First-principles data

Task: estimate the LDA result for rocksaline MgMoN2 (uniaxial [11-20] strain of +1%).
Answer: hole effective mass (harmonic mean over directions) 0.390 m₀, energy relative to the unstrained structure 1.455 meV/atom and uniaxial stress σ (positive in tension) 5.194 GPa

Q: What does LDA give for rhombohedral CsLaSeTe (R3m, no. 160)?
A: The hole effective mass (harmonic mean over directions) is 0.544 m₀.